Simulation summary

barium copper oxide Ba2CuO3 (Immm) by r2SCAN meta-GGA => area of the smallest interface cell matching the SrTiO3(001) substrate to within 2% 107 Å², lattice mismatch strain with the SrTiO3(001) substrate at the best simple match 4.8 %